DFT results

* free pair of neutral carbon and chlorine atoms, lowest electronic state found, head-on collision, by centre-of-mass energy: scalar-relativistic ωB97M-V (remark: not checked against measurements) closest-approach distance at 1 eV 1.230 Å, closest-approach distance at 3 eV 1.185 Å, closest-approach distance at 10 eV 1.082 Å, closest-approach distance at 30 eV 0.936 Å, closest-approach distance at 100 eV 0.728 Å, closest-approach distance at 300 eV 0.495 Å